H-terminated Si(110) (one H per top Si atom) with 6.4 H per nm² additionally adsorbed, removal of one surface atom as SiH4(g), 1.25 nm² cell
functional: rev-vdW-DF2//r2SCAN+rVV10
remark: not checked against measurements; a rebuilt layer, which a real surface needn't reach; an upper bound
ΔE$_{rem}$ (minimum over sites found, any ligands supplied by the surface): 1.91 eV

gaseous RhMeCl2, name: dichloro(methyl)rhodium
functional: binary-encounter-Bethe (BEB) theory on Hartree-Fock orbitals with an ωB97M-V threshold
remark: not checked against measurements; Hartree-Fock's electronic state may differ from DFT's; a ground state's spin is unsure
electron-impact TICS at 70 eV: 13.3 Å²
electron-impact TICS at 100 eV: 13.0 Å²
electron-impact TICS at 200 eV: 10.4 Å²
electron-impact TICS at 500 eV: 6.20 Å²
electron-impact TICS at 1000 eV: 3.78 Å²

porous organosilicate glass (SiCOH) with two methyl groups to three Si (modelled as Si27C18O45H54), one CO molecule, at one cell's lowest site, centred 3.03 Å from the nearest atom of the undisturbed glass, closest contact O to H 2.77 Å, at rest
functional: r2SCAN+rVV10
remark: the glass is a bond-switching model
highest harmonic frequency from the guest-only partial Hessian: 2190 cm⁻¹
2nd highest harmonic normal-mode frequency of the gas species with the glass network fixed: 110 cm⁻¹
3rd highest harmonic frequency of the guest (host atoms fixed): 80 cm⁻¹
ω$_{harm}$ of the guest (4th highest mode, fixed host): 70 cm⁻¹
ω$_{harm}$ of the guest (5th highest mode, fixed host): 50 cm⁻¹
ω$_{harm}$ of the guest (6th highest mode, fixed host): 40 cm⁻¹

Cu (space group Fm-3m), cleavage through a sheet of Sc on Cu sites in the (111) plane, 4.52 Sc per nm² or 1 per 4 primitive cells of the plane, neutral cell, cut between atomic planes 2.06 Å apart
functional: DFT (r2SCAN)
traction at a rigid opening displacement of 0.25 Å: 16.4 GPa
traction at a rigid opening displacement of 0.45 Å: 19.8 GPa
traction at a rigid opening displacement of 0.5 Å: 19.9 GPa
traction at a rigid opening displacement of 0.65 Å: 19.3 GPa
traction at a rigid opening displacement of 0.9 Å: 16.6 GPa
traction at a rigid opening displacement of 1.4 Å: 10.1 GPa

Si dangling bond (backed by three O) with added Cl near the interface of SiO2 on Si(001), 3.1 Å into the amorphous SiO2 from interface 1
functional: hybrid DFT (HSE06)
remark: one site in one model; the site was built around H, so may be tight; a lower structure may be missing; not checked against measurements
binding energy E$_b$ referenced to an isolated Cl atom, positive for a bound state, with the defect charge unchanged at 0: 4.99 eV
binding energy relative to an isolated Cl atom with the Fermi level at the Si valence band maximum (positive = bound): 4.74 eV
dissociation energy to release a free Cl atom with the Fermi level at midgap of Si (positive if bound): 4.99 eV
chlorine binding energy referenced to the free atom for a Fermi level at the silicon conduction band edge (positive when bound): 4.99 eV

bare monoclinic HfO2(-111), ordered monolayer of the amine C8H19N (R-NH2 → RNH2*, R = octyl), 2.29 molecules per nm², 1 per cell
functional: rev-vdW-DF2
remark: this kind of calculation missed its lab check; such changes were mostly too negative
change in work function after coating, taken as the vacuum-level step with band bending neglected: -1.51 eV

Hf$_2$InC MAX phase (space group P6$_3$/mmc), r2SCAN structure
functional: hybrid DFT (HSE06)
ballistic-limit conductance per cross-sectional area, current crossing the (0001) plane: 0.145 ×10¹⁵ S/m²
ballistic-limit conductance per cross-sectional area, current crossing the (10$\bar{1}$0) plane: 0.439 ×10¹⁵ S/m²
ballistic-limit conductance per cross-sectional area, current crossing the (11$\bar{2}$0) plane: 0.417 ×10¹⁵ S/m²
ballistic-limit conductance per cross-sectional area, current crossing the (10$\bar{1}$1) plane: 0.435 ×10¹⁵ S/m²

Co_3 cluster on the clean InP(110) surface, lowest form found, including any reaction with the surface
functional: rev-vdW-DF2
remark: the same calculation in r2SCAN+rVV10 missed its lab check; an atom lies within the surface; it reacts with the surface, and a lower structure may well be missing
per-atom dissociation energy of the supported cluster into isolated adatoms: 1.14 eV
formation energy per atom with respect to bulk metal: 0.72 eV
per-atom atomisation energy of the adsorbed cluster into gas-phase atoms, leaving the clean slab: 4.45 eV

otherwise hydrogen-covered 4H-SiC(000$\bar{1}$), reaction SiHCl(g) → SiHCl* (addition to dangling bonds; the Si atom bridges the two sites) at two neighbouring top atoms (bare C and bare C), 0.98 nm² cell
functional: r2SCAN+rVV10
final-state Si–C bond length (shorter of the two bonds formed): 1.93 Å
R_Si–C (product, longer of two bonds formed): 1.93 Å

NH$_3$ adsorbed on TiN(111) terminated by a complete O layer on the sites of the next N layer, coverage 1.08 per nm², intact
functional: rev-vdW-DF2
remark: not checked against measurements; an idealized termination
adsorption energy, negative when adsorption is favourable: -0.61 eV

H$_3$PO$_4$-facilitated water attack on cluster-modeled SiO$_2$ (Si(OH)$_3$-OSi(OH)$_3$) with Si-O bond rupture in an aqueous medium, 3 further explicit waters, etchant at 1 mol/L, associative path
functional: ωB97M-V/C-PCM//B3LYP-D4
remark: this method missed its lab check; a structure keeps a stray imaginary mode
G$_{rel}$ of intermediate 2 (adduct, 25 °C, reference: reactants at infinite separation): 82.9 kJ mol⁻¹

A15 Mo$_3$Pt, r2SCAN structure
functional: PBEsol + Boltzmann transport with a constant relaxation time
remark: the same calculation in r2SCAN missed its lab check on Hall coefficients for a constant mean free path; the lattice has imaginary phonons at 295 K in one or more functionals
weak-field ordinary Hall coefficient at 295 K: -1.21 ×10⁻¹⁰ m³/C

amorphous Si$_3$N$_4$ with surface densities of 4.3 NH$_2$ and 4.3 NH per nm², reaction [C6H4N3]* + HfCl4 → Cl* + [C6H4N3]HfCl3 at a full inhibitor layer of benzotriazole (bound by benzotriazole + NH2* → C6H4N3* + NH3; 3.4 per nm²), less one molecule per cell,, 1.16 nm² cell, gas at 10 Pa
functional: transition-state theory on ωB97M-V//r2SCAN+rVV10
remark: not checked against measurements; its edge-sharing tetrahedra may be unusually reactive; one patch of a glass that a learned potential made; the slab has a lower form; with estimated vibrations
k$_B$ T² d ln k$_{des}$/dT for the gaseous product at 250 °C: 1.36 eV
log10[k$_{des}$(product) (s⁻¹)] at 250 °C: 7.3

free-standing (111) slab of polar orthorhombic (Pca21) ZrO$_2$ with 2 cation layers, polar axis c, with 4 H2O taken up on each face and 1 × (H⁺ taken off on the positive face and H⁺ added on the negative face) per 46 Å² cell
functional: r2SCAN+rVV10
remark: not checked against measurements
interlayer separation Δz between cation planes 1 and 2 (plane 1 at the positive polar surface): 2.964 Å

Ge(111), with one H on each top Ge atom, etch step (*Ge)SiHF2 + H2O(g) → *GeH + SiHF2(OH)(g) (H2O breaking the last Si-Ge back bond), 1.25 nm² cell
functional: HSE06-D3(BJ)//r2SCAN+rVV10
remark: its k-points omit Γ, so the gap may be too wide
slab LUMO energy vs. vacuum after reaction, with any gas-phase product removed: -3.05 eV

the reaction WOI2* → WI2* + O* on W(110)
functional: harmonic transition-state theory on RPBE//rev-vdW-DF2
remark: further bonds break past the saddle
decadic logarithm of the forward rate coefficient in s⁻¹ at 200 °C: 5.0
decadic logarithm of the forward rate coefficient in s⁻¹ at 300 °C: 6.2
decadic logarithm of the forward rate coefficient in s⁻¹ at 400 °C: 7.1

Si–Si scission by aqueous N(CH$_3$)$_4$⁺/OH⁻ in Si(OH)$_3$-SiH$_3$ (Si cluster model), 3 further explicit waters, etchant at 1 mol/L, its parts already together, associative path
functional: r2SCAN-D4/SMD//B3LYP-D4
remark: this method missed its lab check
complexation free energy at 25 °C (reactant complex minus separated reactants): -28.6 kJ mol⁻¹
free energy of the Si–O bond-forming transition state TS1 relative to the isolated reactants at 25 °C: 25.6 kJ mol⁻¹
free-energy difference at 25 °C (first intermediate, an adduct, minus separated reactants): 9.8 kJ mol⁻¹
Gibbs free energy of TS2 (Si–Si bond cleavage) relative to the separated reactants at 25 °C: 10.8 kJ mol⁻¹
Gibbs free energy of the second intermediate (bond cleaved, new group on the central atom) relative to the separated reactants at 25 °C: -33.5 kJ mol⁻¹
Gibbs free energy change at 25 °C from the isolated reactants to the third transition state (transfer of hydrogen): -34.1 kJ mol⁻¹

gaseous Hf(OOSi(OSiH3)3)Cl3
functional: ωB97X-D3(BJ)
μ$_{tot}$: 5.13 D

ordered Hf$_{0.5}$Zr$_{0.5}$O$_2$ (space group P$\bar{1}$), antimony incorporated on the zirconium sublattice, an ordered alloy
functional: DFT (r2SCAN)
Sb–O nearest-neighbour bond length for charge +1: 1.99 Å
off-center distance of the Sb dopant, charge state +1: 0.08 Å
Sb–O nearest-neighbour bond length for charge -1: 2.06 Å
off-center distance of the Sb dopant, charge state -1: 0.15 Å

gaseous C6H5Br, name: bromobenzene
functional: CCSD(T)//ωB97X-D3(BJ)
remark: not checked against measurements
adiabatic electron affinity (EA_a): 0.06 eV

single-atom B adsorbate on the Ir(111) facet
functional: RPBE//rev-vdW-DF2
remark: the same calculation in rev-vdW-DF2 missed its lab check
formation energy ΔE$_f$ with respect to gaseous BH$_3$ and H$_2$: -1.16 eV

Ge-H cleavage reaction between the HF$_2$⁻ anion and SiGe in aqueous media (cluster model: GeH(SiH$_3$)F-H), 3 further explicit waters, etchant at 1 mol/L, an alternative to the lowest path found, direct path with no adduct
functional: LC-ωPBE-D3(BJ)/SMD//B3LYP-D4
remark: this method missed its lab check; ωB97M-V's barriers for Ge and SiGe are far above those from measured etch rates
free energy of activation ΔG$_{act}$ (25 °C, max. rise from reactants or any prior minimum): 126.7 kJ mol⁻¹

amorphous In-Ga-Zn oxide (In:Ga:Zn = 5:1:3), In atom (bonded to 6 O at 2.13 to 2.34 Å), defect-free, quenched sample 1
functional: LAK on r2SCAN geometries
remark: such values missed their lab check, which had only other elements; a learned potential made the glass
¹¹⁵In quadrupolar coupling constant C_Q: -163 MHz

clean Ru(0001), reaction RuO4 → RuO3* + O* at a full inhibitor layer of isopropanol (bound by iPrOH → C3H7O* + ½ H2; 3.8 per nm²), 1.57 nm² cell
functional: optB88-vdW//r2SCAN+rVV10
remark: not checked against measurements; the inhibitors move aside, over an unknown barrier
energy change of reaction from isolated reactants to adsorbed products: -4.99 eV

amorphous In-Ga-Zn oxide (In:Ga:Zn = 4:2:3), 12 non-hydroxyl O atoms (those within 4 Å of the defect) at interstitial H (charge -1; as a hydroxyl; nearest metals Zn at 2.3 Å, Zn at 2.5 Å, Zn at 2.7 Å, In at 2.7 Å and In at 2.8 Å)
functional: DFT (r2SCAN)
remark: not checked against measurements; a learned potential made the glass; it may ionize in a larger cell; metals trap two of the electrons, and in HSE06 such forms are almost never as stable as charge +1; without the cell's charged background, about 0.2 eV higher per unit of positive charge
mean initial-state ΔE$_B$(O 1s) relative to the same atoms with no defect: 0.10 eV

amorphous Si$_3$N$_4$ bearing 4.3 NH$_2$ and 4.3 NH nm⁻² compared with amorphous SiO$_2$ bearing 4.1 OH nm⁻², initial uptake of (1-ethyl-1,4-cyclohexadiene)(ethylbenzene)ruthenium with no inhibitor, precursor at 10 Pa
functional: transition-state theory on rev-vdW-DF2//r2SCAN+rVV10 (no better than guessing on published processes)
remark: this method missed its lab check on sticking probabilities; first steps on ideal surfaces, not a film's selectivity; one patch of a glass that a learned potential made; the limits are for a further step that takes 1 s or no time; the reference surface relaxed to a lower form; the slab has a lower form; this approach missed its lab check on selectivity; uptake on Si3N4 is rough; uptake on SiO2 is rough
lower bound of log10 of the Si$_3$N$_4$-to-SiO$_2$ uptake-rate ratio at 150 °C: -21.8
lower bound of log10 of the Si$_3$N$_4$-to-SiO$_2$ uptake-rate ratio at 250 °C: -17.1
lower bound of log10 of the Si$_3$N$_4$-to-SiO$_2$ uptake-rate ratio at 350 °C: -13.9
upper limit of log10 of the uptake rate on Si$_3$N$_4$ over that on SiO$_2$ at 150 °C: -9.6
upper limit of log10 of the uptake rate on Si$_3$N$_4$ over that on SiO$_2$ at 250 °C: -5.1
upper limit of log10 of the uptake rate on Si$_3$N$_4$ over that on SiO$_2$ at 350 °C: -3.7

wz-AlN:Ca,Ti with 8.33% Ca and 8.33% Ti as percentages of all cation sites, (0001) film at -2% biaxial strain, one quasi-random Al40Ca4Ti4N48 cell, single domain
functional: DFT-LDA
remark: not checked against measurements
e33 piezoelectric coefficient: 1.40 C/m2
e31 piezoelectric coefficient: -0.69 C/m2
e15 piezoelectric coefficient: -0.51 C/m2
e31,f piezoelectric coefficient of a substrate-clamped film: -1.22 C/m2

Sc-doped anatase TiO$_2$ with 2 Sc on the Ti sublattice and 2 Li at interstitial sites per 8 f.u., lowest arrangement found, stress-free, space group P-1
functional: DD-PBE0 on r2SCAN+rVV10 geometries
remark: not checked against measurements; functionals give different space groups
calculated VBM–CBM gap: 3.7 eV

charge-compensated La/Gd co-doped polar orthorhombic HfO$_2$ (Pca2_1) with La on 3.12% and Gd on 3.12% of cation sites and vacancies on 1.56% of O sites, stress-free, one quasi-random Hf30LaGdO63 cell
functional: r2SCAN+rVV10
remark: not checked against measurements
lattice parameter a: 5.254 Å
b-axis length: 5.036 Å
c lattice parameter: 5.080 Å

amorphous In-Ga-Zn oxide (In:Ga:Zn = 2:3:1), O atom (bonded to 3 Ga; 2.77 Å from the defect) at an O vacancy (charge 0; the missing O was bonded to 1 In and 2 Ga; nearest metals Ga at 1.5 Å, Ga at 1.5 Å, In at 2.3 Å, Ga at 2.7 Å and Ga at 3.5 Å)
functional: HSE06 on r2SCAN geometries
remark: such values missed their lab check; a learned potential made the glass
¹⁷O quadrupolar coupling constant C_Q: 5.47 MHz

t-ZrO$_2$:Ga (P42/nmc) with 6.25% Ga on the cation sublattice and 1.56% charge-compensating V_O on the O sublattice, clamped to the polar phase's (111) plane at -3% biaxial strain, in its own lowest orientation, one quasi-random Zr30Ga2O63 cell
functional: DFT-LDA
remark: the same calculation in r2SCAN+rVV10 missed its lab check
one third of the trace of the static dielectric tensor at fixed strain: 33.4
static κ normal to the film at fixed strain, fourfold axis about 55° off the film normal: 42.2
minimum principal value of the static relative permittivity tensor at fixed strain: 20.1
median principal value of the static relative permittivity tensor, constant strain: 31.0
maximum principal value of the clamped static dielectric tensor (constant strain): 49.2

amorphous InGaZnO4, O atom (neighbours Ga at 1.90 Å (which has 4 O), Ga at 1.90 Å (4 O), Zn at 2.09 Å (4 O), Zn at 2.20 Å (5 O); 2.72 Å from the defect) at an O vacancy (charge +2; the missing O was bonded to 1 Ga and 3 Zn; nearest metals Zn at 2.1 Å, Zn at 2.6 Å, Zn at 2.7 Å, Ga at 2.9 Å and In at 3.5 Å)
functional: r2SCAN with half a core hole
remark: such values missed their lab check; a learned potential made the glass
O K-edge NEXAFS onset shift referenced to the same atom without the defect: -0.41 eV
O K-edge absorption centroid shift relative to the same atom without the defect: 0.07 eV